Relaxed structures from a DFT study of the gas-phase protolysis Rh(acac)(cod) + CH3CH(CH3)OH → Rh(CH3CH(CH3)O)(cod) + Hacac; Hacac: acetylacetone (enol), acac: acetylacetonate, cod: 1,5-cyclooctadiene

They can include metastable forms and fragments. Learned potentials proposed many of the starting structures.

A free molecule (11 C, 19 H, 1 O and 1 Rh atoms, singlet), relaxed in ωB97X-D3(BJ):
32
pbc="F F F"
Rh -0.266 -0.118 0.051
C -3.034 -1.862 -0.994
H -3.789 -1.335 -1.599
H -3.509 -2.742 -0.531
H -2.225 -2.212 -1.65
C -2.467 -0.97 0.11
H -2.061 -0.001 -0.488
C -3.539 -0.393 1.036
H -4.029 -1.223 1.57
H -4.306 0.166 0.477
H -3.078 0.271 1.781
O -1.418 -1.537 0.782
C 0.444 1.834 -0.272
H -0.423 2.49 -0.43
C 0.834 1.023 -1.354
H 0.23 1.094 -2.267
C 2.249 0.489 -1.546
H 2.482 0.456 -2.622
H 2.972 1.193 -1.107
C 2.42 -0.918 -0.943
H 2.137 -1.67 -1.696
H 3.48 -1.113 -0.695
C 1.543 -1.145 0.271
H 1.258 -2.187 0.456
C 1.392 -0.244 1.341
H 0.99 -0.652 2.275
C 2.15 1.072 1.456
H 2.374 1.267 2.516
H 3.125 0.981 0.956
C 1.345 2.25 0.877
H 2.02 3.071 0.571
H 0.698 2.664 1.667

The reactants' complex (16 C, 27 H, 3 O and 1 Rh atoms, singlet), relaxed in ωB97X-D3(BJ):
47
pbc="F F F"
Rh 1.007 -0.104 0.435
C 2.491 -0.058 -3.642
H 2.398 -0.754 -4.486
H 3.554 0.074 -3.388
H 2.101 0.929 -3.938
C 1.746 -0.526 -2.413
O 1.865 0.228 -1.399
C 0.992 -1.716 -2.485
H 0.991 -2.241 -3.44
C 0.222 -2.274 -1.455
C -0.587 -3.518 -1.725
H -1.656 -3.258 -1.649
H -0.387 -3.945 -2.716
H -0.374 -4.266 -0.947
O 0.103 -1.81 -0.268
C -0.271 -0.059 2.12
H -1.186 -0.593 1.84
C 0.86 -0.848 2.384
H 0.735 -1.933 2.28
C 2.068 -0.418 3.192
H 1.85 -0.475 4.275
H 2.868 -1.151 3
C 2.568 0.984 2.804
H 2.08 1.758 3.416
H 3.644 1.064 3.021
C 2.331 1.273 1.327
H 3.222 1.279 0.689
C 1.198 1.939 0.832
H 1.299 2.422 -0.147
C 0.024 2.418 1.664
H -0.791 2.663 0.964
H 0.276 3.359 2.186
C -0.471 1.352 2.657
H -1.541 1.511 2.861
H 0.037 1.455 3.628
C -4.294 0.658 -0.741
H -4.455 1.738 -0.885
H -4.665 0.126 -1.631
H -4.884 0.327 0.127
C -2.819 0.354 -0.527
H -2.471 0.904 0.371
C -1.958 0.781 -1.713
H -0.893 0.577 -1.52
H -2.063 1.862 -1.903
H -2.26 0.234 -2.621
O -2.717 -1.048 -0.285
H -1.783 -1.271 -0.151
